DFT results

formula, symmetry, system, theory, remark, result
TaW4ZrN6, P-6m2, -, WC, -, DOS within ~0.4 eV of E_F 0.410 states/eV per atom
CsCl-type YbZn, -, -, TPSS, -, DOS within ~0.2 eV of E_F 0.483 states/eV per atom; average Fermi velocity 6.659 10⁵ m/s
cubic Fe3 In1, "Fm-3m, #225", -, GGA-PBEsol, doubtful, ρ_calc 8.946 g/cm3
monoclinic C6H18BGaO, "P2_1/c, #14", -, r²SCAN+D3(BJ)-ATM, doubtful: the cell isn't fully relaxed, calculated bandgap energy 5.99 eV
Mg2Hg3ZnS6, P3m1, at 1 GPa, GGA-PBEsol, -, hole effective mass (harmonic mean over directions) 0.276 m0
orthorhombic Hg1 Mg1 Se1 Te1, "Pmn2_1, #31", -, PET-OMat-S (machine-learned potential), -, bulk modulus K 37 GPa
monoclinic Al2 S2 Se3, "Cm, #8", -, GGA-PBEsol, -, hole effective mass (harmonic mean over directions) 2.735 m0; Hill-averaged shear modulus G_H 24.80 GPa; VRH Young's modulus 56.98 GPa; Poisson's ratio (Hill) 0.149; longitudinal wave velocity of the polycrystalline aggregate 3.988 km/s
orthorhombic Cr1 F2 Mn1 O2, "Cmmm, #65", -, DFT-LDA, -, magnetic moment 1.17 μB/atom
monoclinic Br6 C6, "P2_1/c, #14", +1.5% biaxial strain in the (100) plane, DFT-LDA, -, calculated smallest valence-to-conduction band gap at the same k-point 2.472 eV
rhombohedral Ba1 In2 Sr1, "R3m, #160", -, WC, -, lowest q = 0 optical phonon frequency ν_opt (minus sign if imaginary) 73.13 cm^-1
L10 VRh, -, +1% uniaxial strain along [100], optB88-vdW, -, DOS within ~0.2 eV of E_F 1.147 states/eV per atom; average Fermi velocity 4.242 10⁵ m/s; energy difference ΔE with respect to the unstrained lattice 1.244 meV/atom; stress along the uniaxial loading direction (positive for tension) 2.883 GPa
MgWMn2B4, Pmmm, -, SevenNet-l3i5 (machine-learned potential), -, bulk modulus K 184 GPa
tetragonal Ge1 Li2 Mg1 Te4, "I-4, #82", -, BEEF-vdW, -, calculated bandgap energy 1.06 eV
C8H7ClO2Ru, P-1, -, r²SCAN, doubtful, hole effective mass (harmonic mean over directions) 7.775 m0
tetragonal As2 Hf3 Sc1, "P-4m2, #115", -, HSE, -, DOS within ~0.2 eV of E_F 0.511 states/eV per atom
tetragonal Ge1 Te3, "P4/mmm, #123", -, SCAN+rVV10, doubtful, DOS within ~0.2 eV of E_F 0.393 states/eV per atom; average Fermi velocity 11.11 10⁵ m/s
tetragonal In1 Mg1 Pb1 Sn1, "P4mm, #99", -, SevenNet-l3i5 (machine-learned potential), doubtful: it relaxed to a cell whose proportions differ from the given one's by over 8%, formation enthalpy -0.04 eV atom⁻¹
monoclinic Br2 Pb3 Te2, "C2/m, #12", -, GGA-PBEsol, -, lowest q = 0 optical phonon frequency ν_opt (minus sign if imaginary) 38.83 cm^-1
Cd2SeTe, P3m1, -, HSE, -, volume per atom 32.1 Å³/atom
hexagonal Se4 Sn3 Te2, "P-6m2, #187", -, rev-vdW-DF2, doubtful, DOS within ~0.2 eV of E_F 0.396 states/eV per atom
rhombohedral Na1 S1 Se1 Y1, "R3m, #160", -, HSE, -, strong-absorption edge at α = 10 × 10⁴ cm⁻¹ 3.948 eV; reflectance R at λ = 589 nm 16.36 %; index of refraction n for 589 nm light 2.359; 589 nm extinction coefficient 0.000; index of refraction n for 193 nm light 2.595; 193 nm extinction coefficient 1.149
tetragonal Mg4 Ni1 Sc5, "P4/mmm, #123", +2% uniaxial strain along [001], r²SCAN+rVV10, -, volume per atom 21.8 Å³/atom
orthorhombic Br1 Cl1 F1 H3 Sn1, "Pnma, #62", -, HSE06+D3(BJ), -, lowest q = 0 optical phonon frequency ν_opt (minus sign if imaginary) 12.76 cm^-1
rhombohedral Al1 In1 S6 Zn3, "R3, #146", -, r²SCAN, -, volume per atom 21.5 Å³/atom
rhombohedral Ag1 Au3 Ga4 O8, "R-3m, #166", -, r²SCAN+D3(BJ), -, hole effective mass (harmonic mean over directions) 0.375 m0
trigonal C4 Si1 Ta2 V1, "P3m1, #156", -, HSE, -, calculated bandgap energy 0.00 eV
tetragonal Ag2 Mo1 Te4, "I-42m, #121", -, LMBJ, doubtful: the gap is so narrow that the bands may be inverted, hole effective mass (harmonic mean over directions) 0.559 m0
Sc3Au2Zn2Ge2, Cm, -, vdW-DF3-opt2, -, volume per atom 17.7 Å³/atom
monoclinic Ag1 H4 Li3 Se4, "P2, #3", on the lattice of NaLi3H4Se4, GGA-PBEsol, -, calculated smallest valence-to-conduction band gap at the same k-point 2.108 eV
monoclinic In1 Na4 Sc1 Te8 Y2, "C2/m, #12", -, MACE-MPA-0 (machine-learned potential), -, formation enthalpy -1.11 eV atom⁻¹
Ti2Co3Ga, R-3m, -, HSE, doubtful: it includes the strain energy of another functional's geometry, formation enthalpy 0.01 eV atom⁻¹
tetragonal Ag4 Pt5, "I4/m, #87", -, EAM (force field), -, volume per atom 15.7 Å³/atom